Calculated properties

| formula | space group | system | functional | remark | result |
|---|---|---|---|---|---|
| SnGeSSe₃ | No. 156 | +1% uniaxial strain along [1-100] | PBE+D3(BJ) | doubtful: the gap is so narrow that the bands may be crossed or inverted | calculated minimum direct band gap 0.497 eV |
| Mg3SeTe2 | Imm2 | +2.25% biaxial strain in the (010) plane, other dimensions held | r2SCAN | without LO-TO splitting | ω_max(Γ) 271 cm⁻¹ |